the transition state of the gas-phase ligand exchange RhCl3 + Si(CH3)3(N(CH3)2) → Rh(N(CH3)2)Cl2 + SiCl(CH3)3, singlet path; ωB97X-D3(BJ); Rh-Cl distance (breaking bond) 2.33 Å; Rh-Cl Mayer bond order (breaking bond) 0.63; Si-N distance (breaking bond) 2.08 Å; Si-N Mayer bond order (breaking bond) 0.52; Rh-N distance (forming bond) 1.93 Å; Rh-N Mayer bond order (forming bond) 0.82